the aqueous cleavage of the Si-N bond of Si(OH)F2-NHSiH3 (a cluster model of silicon nitride) by F⁻ with NH4⁺, 3 further explicit waters, etchant at 1 mol/L, its parts already together, associative path | PBE0-D3(BJ)/SMD//B3LYP-D4 (remark: this method missed its lab check; in ωB97M-V/SMD it lies below a neighboring minimum, so is no barrier from that side) | relative Gibbs energy of the third transition state (hydrogen transfer, 25 °C, separated reactants = 0): 8.9 kJ/mol
protonolysis reaction SiI(CH3)3(g) + HI(g) → SiI2(CH3)2(g) + CH4(g) | ωB97X-D3(BJ) | reacting Si-C bond length in reactant 1: 1.86 Å | Si-C Mayer BO (reacting bond, reactant 1): 1.16 | Hirshfeld stockholder charge of the first reactant's silicon atom: 0.35 e | d(H–I) of the reacting bond in the second reactant: 1.61 Å | Mayer bond order (MBO) of the reactive H–I bond in the second reactant: 0.99
4H-SiC in P63mc, Hg on Si's site, 4H polytype, charge -1, spin 1/2, on the hexagonal site of Si, about C1 symmetry, nucleus: Si with 4 C at 1.84 to 1.90 Å, 1.84 Å from the atom with the most spin, mean of 2 alike | DD-PBE0 on HSE06 geometries (remark: the isotropic part lacks core polarization) | ²⁹Si isotropic hyperfine coupling constant: 18.0 MHz | ²⁹Si dipolar hyperfine coupling T (A∥ = a_iso + 2T): -0.16 MHz
2H-MoSe2:Sn (P63/mmc, [Sn] = 6.7×10²⁰ cm⁻³, 4.17% of Mo sites), bulk layered structure, periodically repeated neutral impurities, r2SCAN+rVV10 lattice of the pure host, spin-orbit coupling not included | TASK on r2SCAN+rVV10 geometries (remark: not checked against measurements) | doping-induced valence band edge shift (aligned at the host cores): -0.079 eV | valence-band-edge spectral weight after doping: 53 % | fraction of the valence band edge state on tin: 4.1 % | spin splitting at the top of the valence band (E_minority − E_majority): 0.135 eV | ΔE_CBM (doped minus undoped, host cores aligned): -0.016 eV | conduction-band-edge spectral weight after doping: 77 %
In-Zn-O in the amorphous phase (In:Zn at. ratio 1:3), O atom (of a hydroxyl; neighbours Zn at 2.09 Å (which has 4 O), In at 2.19 Å (6 O), In at 2.34 Å (6 O); H at 0.986 Å; 0.99 Å from the defect) at interstitial H (charge +1; as a hydroxyl; nearest metals Zn at 2.4 Å, Zn at 2.4 Å, Zn at 2.6 Å, In at 2.6 Å and In at 2.9 Å), broadening width 1 eV, energies corrected to reproduce the experimental peak in ZnO | r2SCAN with a full core hole (remark: not checked against measurements; a learned potential made the glass) | O K-edge XAS peak cross-section (1st of 2 peaks): 1.30 Mb | O K-edge XAS intensity at the top of peak 2 of 2 (as a cross section): 1.31 Mb
missing oxygen atom in amorphous In-Ga-Zn oxide with In, Ga and Zn in the atomic ratio 1:1:4, N = 156 atoms, sample 4, EF − E_CBM = 0, with respect to ½O2 | HSE06 (remark: a learned potential made the glass; not checked against measurements) | E_form (q = +2, most stable site): 2.46 eV
Cl-for-O substitution in amorphous Ga-Zn oxide with 2 Ga to every 1 Zn, on a threefold-coordinated O site with Ga (1.82, 1.84 Å) and Zn (1.95 Å) neighbors in the pristine host | DD-PBE0 (remark: a learned potential made the glass; not checked against measurements; one site in one model) | Fermi level, counted upwards from the conduction band minimum, at which the ion takes two electrons and parts into a neutral O vacancy and a distant ion (charge +1): -0.55 eV
the reaction AlH(CH3)* → Al(CH3)* + H* on Al/Ru-terminated RuAl(110) | harmonic transition-state theory on optB88-vdW//rev-vdW-DF2 (remark: the same calculation in rev-vdW-DF2 missed its lab check on barriers) | log10(k1/s⁻¹), forward step, T = 200 °C: 11.9 | log10(k1/s⁻¹), forward step, T = 300 °C: 12.2 | log10(k1/s⁻¹), forward step, T = 400 °C: 12.4